First-principles data

* CuHg2GaS4 [No. 82]: PET-OMat-S (machine-learned potential) atomic volume 22.7 A^3/atom
* Ta2V2WCr [No. 99]: r²SCAN atomic volume 15.0 A^3/atom